Task: estimate the DFT (LDA) result for rhombohedral GeSi3 (#160) (ε_biax = -1.5% in the (0001) plane).
Answer: lowest Γ-point phonon frequency excluding acoustic modes (imaginary reported as negative) 94.36 cm^-1

Q: What does DFT-PBEsol give for trigonal MoSiC2 (#156) ([0001] axis strained by +3%, remaining dimensions unchanged)?
A: The lowest Γ-point phonon frequency excluding acoustic modes (imaginary reported as negative) is 155.0 cm^-1.

Q: What does DFT (LDA) give for cubic K2SnBr6 (#225) (at 2 gigapascals)?
A: The lowest Γ-point phonon frequency excluding acoustic modes (imaginary reported as negative) is -47.75 cm^-1.

Task: estimate the SevenNet-0+D3(BJ) (machine-learned potential) result for MoSTe (R3m).
Answer: lowest Γ-point phonon frequency excluding acoustic modes (imaginary reported as negative) 109.0 cm^-1

Q: What does DFT (LDA) give for trigonal GaInAsN (#156)?
A: The lowest Γ-point phonon frequency excluding acoustic modes (imaginary reported as negative) is 35.33 cm^-1.

Q: What does MACE-MPA-0 (machine-learned potential) give for trigonal InBNAs (#156)?
A: The lowest Γ-point phonon frequency excluding acoustic modes (imaginary reported as negative) is 78.04 cm^-1.

Q: What does DFT (LDA) give for orthorhombic SnGeO4 (#65)?
A: The lowest Γ-point phonon frequency excluding acoustic modes (imaginary reported as negative) is 116.3 cm^-1.

Task: estimate the DFT-PBEsol result for rutile MgF2 (ε_biax = +1% in the (001) plane).
Answer: lowest Γ-point phonon frequency excluding acoustic modes (imaginary reported as negative) 90.33 cm^-1, mean electronic dielectric constant ε∞ 1.995, orientationally averaged refractive index in the long-wavelength limit 1.412 and birefringence Δn (ne − no) 0.007
In the lab, unstrained MgF2 (P42/mnm) shows a refractive index of 1.38 (approximate) and a size of the birefringence of 0.012 (single crystal, green light, optically positive). In the lab, unstrained MgF2 (rutile, P42/mnm) shows an electronic permittivity of 1.91.

Task: estimate the DFT-PBE result for a 2D sheet of TiSSe.
Answer: lowest Γ-point phonon frequency excluding acoustic modes (imaginary reported as negative) 114.5 cm^-1

Task: estimate the SevenNet-0 (machine-learned potential) result for CrVO4-type PVO4 (Cmcm) (remark: not the ground state).
Answer: lowest Γ-point phonon frequency excluding acoustic modes (imaginary reported as negative) 139.8 cm^-1

Task: estimate the DFT-PBE result for orthorhombic PbSnSTe (#25).
Answer: lowest Γ-point phonon frequency excluding acoustic modes (imaginary reported as negative) -54.36 cm^-1

Q: What does DFT-PBEsol give for 2H-GaSb ([11-20] axis strained by +2.4%, remaining dimensions unchanged)?
A: The lowest Γ-point phonon frequency excluding acoustic modes (imaginary reported as negative) is 37.96 cm^-1.

Q: What does MACE-MPA-0 (machine-learned potential) give for rhombohedral Sc2LuAlO6 (#146)?
A: The lowest Γ-point phonon frequency excluding acoustic modes (imaginary reported as negative) is 156.2 cm^-1.

Task: estimate the RPBE result for a 2D sheet of SnSe.
Answer: lowest Γ-point phonon frequency excluding acoustic modes (imaginary reported as negative) 39.27 cm^-1

Q: What does DFT-PBEsol give for hcp Ru (P63/mmc) (+1% biaxial strain in the (0001) plane)?
A: The lowest Γ-point phonon frequency excluding acoustic modes (imaginary reported as negative) is 195.4 cm^-1.

Q: What does DFT-r2SCAN give for cotunnite-type MgH2?
A: The lowest Γ-point phonon frequency excluding acoustic modes (imaginary reported as negative) is 127.8 cm^-1, the mean electronic dielectric constant ε∞ is 4.961 and the orientationally averaged refractive index in the long-wavelength limit is 2.227.
When MgH2 (P42/mnm) is measured, the refractive index is 1.96 (at 589 nm, greatest principal value).

Q: What does PET-OMAD-S+D3(BJ) (machine-learned potential) give for hexagonal InGaS2 (#186)?
A: The lowest Γ-point phonon frequency excluding acoustic modes (imaginary reported as negative) is 25.28 cm^-1.

Task: estimate the DFT-PBE result for orthorhombic IrPdSi2 (#25).
Answer: lowest Γ-point phonon frequency excluding acoustic modes (imaginary reported as negative) 108.3 cm^-1

Task: estimate the DFT-r2SCAN result for wurtzite InAs.
Answer: lowest Γ-point phonon frequency excluding acoustic modes (imaginary reported as negative) 42.02 cm^-1

Q: What does DFT-PBE give for NbTa (P4/mmm)?
A: The lowest Γ-point phonon frequency excluding acoustic modes (imaginary reported as negative) is 116.1 cm^-1.

Task: estimate the PET-OMat-S (machine-learned potential) result for LuGa3Te4 (I422).
Answer: lowest Γ-point phonon frequency excluding acoustic modes (imaginary reported as negative) -70.81 cm^-1

Task: estimate the SevenNet-l3i5 (machine-learned potential) result for wurtzite CdS.
Answer: lowest Γ-point phonon frequency excluding acoustic modes (imaginary reported as negative) 40.47 cm^-1

Task: estimate the Stillinger-Weber (force field) result for rhombohedral CdHgS2 (#160).
Answer: lowest Γ-point phonon frequency excluding acoustic modes (imaginary reported as negative) 74.46 cm^-1

Task: estimate the MACE-MPA-0 (machine-learned potential) result for hexagonal Sc5Al3N8 (#187).
Answer: lowest Γ-point phonon frequency excluding acoustic modes (imaginary reported as negative) 110.0 cm^-1